Computed values

| formula | space group | system | functional | result |
|---|---|---|---|---|
| ZnCdMgSe3 | P3m1 | neutral Mg-site vacancy (site 2 of 2), 48-atom simulation cell | DFT-r2SCAN | theoretical widest gap near the Fermi level 1.601 eV; theoretical gap between filled and empty levels 0.000 eV |
| AuNiNb6 | Pm-3 | neutral Nb-site vacancy, 32-atom simulation cell | GAM | density of states within about 0.4 eV of the Fermi level 1.119 states/eV per atom |
| YGaF6 | Fm-3m | (001) surface, 16.2 Å film | BLYP | theoretical smallest direct gap 5.137 eV |
| Mo4C3 | R3m | neutral Mo vacancy (site 1 of 4), 28-atom cell, Mo-rich | DFT-r2SCAN | formation energy 2.51 eV |